According to r2SCAN+rVV10, InCl₃-adsorbed hydroxylated bixbyite In₂O₃ (111) surface, 3.4 bridging OH groups/nm² (molecular adsorbate, areal density 0.56 nm⁻²) has a deformation energy of the substrate of 0.91 eV, an energy cost of distorting the adsorbate from its free geometry to its adsorbed geometry of 1.21 eV, an adsorbate-surface interaction energy E_int at the adsorbed geometry of -4.95 eV, a nonlocal correlation contribution to the adsorption energy (dispersion) of -0.49 eV, an adsorption-induced change in zero-point energy of 0.03 eV and a top harmonic vibrational wavenumber of the adsorbate of 329 cm-1. At the r2SCAN+rVV10 level, Pt(MeCp)Me3 adsorbed on fluorinated monoclinic HfO2(001), with 7.6 bridging F per nm² (molecular adsorbate, areal density 0.95 nm⁻²) (remark: one of several forms of this termination; the surface is metastable, as it has a lower form) shows a deformation energy of the substrate of 0.23 eV, an energy cost of distorting the adsorbate from its free geometry to its adsorbed geometry of 0.14 eV, an adsorbate-surface interaction energy E_int at the adsorbed geometry of -1.32 eV and a nonlocal correlation contribution to the adsorption energy (dispersion) of -0.58 eV. At the r2SCAN+rVV10 level, BuOH adsorbed on α-cristobalite SiO2(101) with 4.9 single silanols per nm² (molecular adsorbate, areal density 0.61 nm⁻²) shows a deformation energy of the substrate of 0.28 eV, an energy cost of distorting the adsorbate from its free geometry to its adsorbed geometry of 0.04 eV, an adsorbate-surface interaction energy E_int at the adsorbed geometry of -1.30 eV and a nonlocal correlation contribution to the adsorption energy (dispersion) of -0.25 eV. At the r2SCAN+rVV10 level, Si₂Cl₆ on β-Si₃N₄(0001) with surface coverages of 6.0 NH₂/nm² and 6.0 NH/nm² (molecular adsorbate, areal density 0.67 nm⁻²) shows a deformation energy of the substrate of 1.08 eV, an energy cost of distorting the adsorbate from its free geometry to its adsorbed geometry of 2.90 eV, an adsorbate-surface interaction energy E_int at the adsorbed geometry of -4.76 eV and a nonlocal correlation contribution to the adsorption energy (dispersion) of -0.58 eV. At the r2SCAN+rVV10 level, Pt(MeCp)Me3 adsorbed on Mo(110), with half a layer of O in threefold hollows (2×1) (molecular adsorbate, areal density 0.89 nm⁻²) shows a deformation energy of the substrate of 0.04 eV, an energy cost of distorting the adsorbate from its free geometry to its adsorbed geometry of 0.05 eV, an adsorbate-surface interaction energy E_int at the adsorbed geometry of -1.10 eV and a nonlocal correlation contribution to the adsorption energy (dispersion) of -0.63 eV. At the r2SCAN+rVV10 level, Mo(CO)₆ adsorption on TiN(111) carrying a complete O overlayer in the positions of the next N plane (molecular adsorbate, areal density 1.08 nm⁻²) (remark: an idealized termination) shows a deformation energy of the substrate of 0.00 eV, an energy cost of distorting the adsorbate from its free geometry to its adsorbed geometry of 0.01 eV, an adsorbate-surface interaction energy E_int at the adsorbed geometry of -0.47 eV and a nonlocal correlation contribution to the adsorption energy (dispersion) of -0.40 eV. According to r2SCAN+rVV10, MeOH adsorbed on bare α-Al2O3(0001) (molecular adsorbate, areal density 0.73 nm⁻²) has a deformation energy of the substrate of 0.26 eV, an energy cost of distorting the adsorbate from its free geometry to its adsorbed geometry of 0.04 eV, an adsorbate-surface interaction energy E_int at the adsorbed geometry of -1.92 eV, a nonlocal correlation contribution to the adsorption energy (dispersion) of -0.17 eV, an adsorption-induced change in zero-point energy of 0.08 eV and a top harmonic vibrational wavenumber of the adsorbate of 3697 cm-1. According to r2SCAN+rVV10, adsorbed O₂ on clean CoSi₂(111) with a Si–Co–Si triple layer as the outermost layer (molecular adsorbate, areal density 0.91 nm⁻²) (remark: at best metastable, as a reacted form is lower in r2SCAN+rVV10; a bond of the surface opens) has a deformation energy of the substrate of 1.09 eV, an energy cost of distorting the adsorbate from its free geometry to its adsorbed geometry of 1.79 eV, an adsorbate-surface interaction energy E_int at the adsorbed geometry of -5.08 eV, a nonlocal correlation contribution to the adsorption energy (dispersion) of -0.08 eV, an adsorption-induced change in zero-point energy of 0.06 eV and a top harmonic vibrational wavenumber of the adsorbate of 789 cm-1. According to r2SCAN+rVV10, HfCp2Me2 adsorbed on bare Co(0001) (coverage 1.19 per nm², intact) has a deformation energy of the substrate of 0.04 eV, an energy cost of distorting the adsorbate from its free geometry to its adsorbed geometry of 1.32 eV, an adsorbate-surface interaction energy E_int at the adsorbed geometry of -2.67 eV and a nonlocal correlation contribution to the adsorption energy (dispersion) of -0.80 eV. At the r2SCAN+rVV10 level, the HBr/monoclinic ZrO₂(1̄11) adsorption system, bare surface (molecular adsorbate, areal density 0.75 nm⁻²) (remark: at best metastable, as a reacted form is lower in r2SCAN+rVV10) shows a deformation energy of the substrate of 0.04 eV, an energy cost of distorting the adsorbate from its free geometry to its adsorbed geometry of 0.00 eV, an adsorbate-surface interaction energy E_int at the adsorbed geometry of -0.51 eV, a nonlocal correlation contribution to the adsorption energy (dispersion) of -0.17 eV, an adsorption-induced change in zero-point energy of 0.04 eV and a top harmonic vibrational wavenumber of the adsorbate of 2595 cm-1. At the r2SCAN+rVV10 level, NH3 adsorbed on bare Au(111) (coverage 0.86 per nm², intact) (remark: the real surface's reconstruction is left out) shows a deformation energy of the substrate of 0.03 eV, an energy cost of distorting the adsorbate from its free geometry to its adsorbed geometry of 0.01 eV, an adsorbate-surface interaction energy E_int at the adsorbed geometry of -0.71 eV, a nonlocal correlation contribution to the adsorption energy (dispersion) of -0.18 eV, an adsorption-induced change in zero-point energy of 0.08 eV and a top harmonic vibrational wavenumber of the adsorbate of 3590 cm-1. According to r2SCAN+rVV10, AlMe2Cl adsorbed on Cu(100), with half a layer of Cl in fourfold hollows (c(2×2)) (molecular adsorbate, areal density 0.99 nm⁻²) has a deformation energy of the substrate of 0.02 eV, an energy cost of distorting the adsorbate from its free geometry to its adsorbed geometry of 0.06 eV, an adsorbate-surface interaction energy E_int at the adsorbed geometry of -0.64 eV and a nonlocal correlation contribution to the adsorption energy (dispersion) of -0.33 eV. According to r2SCAN+rVV10, atomic N adsorbed on the clean RuAl(110) surface (θ = 1.00 nm⁻²) has a deformation energy of the substrate of 0.21 eV, an adsorbate-surface interaction energy E_int at the adsorbed geometry of -6.02 eV, a nonlocal correlation contribution to the adsorption energy (dispersion) of -0.10 eV, an adsorption-induced change in zero-point energy of 0.09 eV and a top harmonic vibrational wavenumber of the adsorbate of 616 cm-1. At the r2SCAN+rVV10 level, BCl₃ on unpassivated GaAs(110) (molecular adsorbate, areal density 0.74 nm⁻²) shows a deformation energy of the substrate of 0.44 eV, an energy cost of distorting the adsorbate from its free geometry to its adsorbed geometry of 1.77 eV, an adsorbate-surface interaction energy E_int at the adsorbed geometry of -3.29 eV, a nonlocal correlation contribution to the adsorption energy (dispersion) of -0.36 eV, an adsorption-induced change in zero-point energy of 0.00 eV and a top harmonic vibrational wavenumber of the adsorbate of 741 cm-1. According to r2SCAN+rVV10, CO₂ on H-precovered Ru(0001) at one monolayer, H in fcc hollows (molecular adsorbate, areal density 0.99 nm⁻²) has a deformation energy of the substrate of 0.00 eV, an energy cost of distorting the adsorbate from its free geometry to its adsorbed geometry of 0.00 eV, an adsorbate-surface interaction energy E_int at the adsorbed geometry of -0.20 eV, a nonlocal correlation contribution to the adsorption energy (dispersion) of -0.14 eV, an adsorption-induced change in zero-point energy of 0.01 eV and a top harmonic vibrational wavenumber of the adsorbate of 2401 cm-1. According to r2SCAN+rVV10, octafluorocyclobutane adsorbed on bare bixbyite Y2O3(111) (molecular adsorbate, areal density 0.52 nm⁻²) has a deformation energy of the substrate of 0.01 eV, an energy cost of distorting the adsorbate from its free geometry to its adsorbed geometry of 0.04 eV, an adsorbate-surface interaction energy E_int at the adsorbed geometry of -0.75 eV and a nonlocal correlation contribution to the adsorption energy (dispersion) of -0.37 eV.